| formula | space group | theory | result |
|---|---|---|---|
| BaPd2In | Pmmn | r2SCAN | field gradient Vzz (Ba) -11.3 ×10²¹ V/m²; field gradient's asymmetry (Ba) 0.35; quadrupole coupling size (Ba) 64.7 MHz; highest NQR line (Ba) 33.0 MHz; field gradient Vzz (Pd) 9.28 ×10²¹ V/m²; field gradient's asymmetry (Pd) 0.18 |
| rhombohedral SrMn(SeO4)2 | No. 148 | r2SCAN+U | electron density of states mass 0.31 m_e; effective density of conduction states at 300 K 4.3e+18 per cm³; distance to the next conduction band of its spin 1.40 eV; distance to the conduction bottom of the other spin 0.23 eV; hole mass 6.5 m_e; hole density of states mass 7.4 m_e |